Calculated properties

Crystal	Case	Functional	Remark	Energy relative to the polar orthorhombic Pca2_1 phase [meV per formula unit]
Te-doped tetragonal ZrO2 (P42/nmc) with 3.12% of the cation sites substituted	fully relaxed, single Zr31TeO64 SQS	DFT-PBEsol	the same calculation in r2SCAN+rVV10 missed its lab check	34.8